1. bare Mo(110), reaction MoO2Cl2 → MoO2Cl* + Cl* at a full inhibitor layer of N,N-dimethylaniline (bound by PhNMe2 → C8H10N* + ½ H2; 2.0 per nm²), less one molecule per cell,, 1.54 nm² cell: optB88-vdW//r2SCAN+rVV10 (remark: not checked against measurements; a lower path may exist; its electronic state is in doubt; the top may be a constrained point on the way into the layer) ΔETS (vs. separated reactants) -0.93 eV
2. amorphous GaZnO_x (Ga/Zn = 1/2), O vacancy (charge +1; the missing O was bonded to 2 Ga and 2 Zn; nearest metals Ga at 1.7 Å, Zn at 2.4 Å, Zn at 2.7 Å, Ga at 2.9 Å and Zn at 3.3 Å): r2SCAN (remark: not checked against measurements; a learned potential made the glass; it may ionize in a larger cell; this form is never the stable one in HSE06) second-moment width √M2 of the full In, Ga and H ESR hyperfine envelope 143.0 mT, rms EPR linewidth ΔB_rms (whole pattern, In, Ga and H hyperfine structure, top-contributing nucleus left out) 1.6 mT, normalized participation ratio of the spin density (~160-atom cell) 0.026
3. freestanding Hf0.5Zr0.5O2 membrane with (011) faces and 7 cation layers, derived from the polar oIII polymorph (Pca2_1), Ps along c, interleaved Hf and Zr atomic layers, nothing adsorbed: r2SCAN+rVV10 (remark: this method missed its lab check; it may have no barrier to the lower form; only metastable) percent change in the distance between cation planes 1 and 2 with respect to the bulk (counting from the positively polarized surface) -24.3 %, percent change in the distance between cation planes 2 and 3 with respect to the bulk (counting from the positively polarized surface) 14.0 %, percent change in the distance between cation planes 3 and 4 with respect to the bulk (counting from the positively polarized surface) -2.3 %, percent change in the distance between cation planes 4 and 5 with respect to the bulk (counting from the positively polarized surface) -1.3 %, percent change in the distance between cation planes 5 and 6 with respect to the bulk (counting from the positively polarized surface) 8.4 %, percent change in the distance between cation planes 6 and 7 with respect to the bulk (counting from the positively polarized surface) -15.2 %
4. freestanding ZrO2 membrane with (011) faces and 8 cation layers, derived from the polar oIII polymorph (Pca2_1), polar c axis, 1 O replaced by N on the positive surface and 1 by F on the negative surface per 38 Å² cell: r2SCAN on r2SCAN+rVV10 geometries (remark: not checked against measurements; rough, as the bare film leaves this phase) energy change from the bare film (per pair of charges put on the faces, taking up HF and NH3 and giving off H2O, negative if favorable) 1.941 eV
5. wurtzite Zn0.67Mg0.33O with Hf on 4.17% of the cation sites and compensating vacancies on 4.17% of the cation sites, stress-free, one quasi-random Zn28Mg16Hf2O48 cell: r2SCAN+rVV10 effective coordination number of oxygen 3.9, mean O bond length 1.974 Å
6. an isolated pair of neutral N and Pb atoms, lowest electronic state found, head-on collision, by centre-of-mass energy: scalar-relativistic ωB97M-V (remark: not checked against measurements) minimum interatomic separation R_min in a collision at 1000 eV 0.4873 Å, minimum interatomic separation R_min in a collision at 3000 eV 0.3251 Å
7. gas-phase electron-impact dissociative ionization CoO(OH)2 + e⁻ → OH⁺ + CoO(OH) + 2e⁻: PBE0-D3(BJ)//ωB97X-D3(BJ) (remark: not checked against measurements; the double hybrid and the other functionals disagree) thermodynamic energy threshold E_thr at 0 K 15.10 eV
8. the aqueous cleavage of the W-O bond of WO2(OH)-OWO2OH (a cluster model of WO3) by F⁻, 3 further explicit waters, etchant at 1 mol/L, a path on which the metal first binds the new group: LC-ωPBE-D3(BJ)/SMD//B3LYP-D4 (remark: this method missed its lab check; the change with temperature is unreliable; the metal has fewer neighbors than in many solids, so may react far more easily than its film; the metal may hold too few waters; ωB97M-V's barriers on metals are below measured ones; forms with a further bridge, which can be much lower, were left out) base-10 logarithm of the per-bond Eyring rate in s⁻¹ at 80 °C and an etchant concentration of 1 mol L⁻¹ 7.1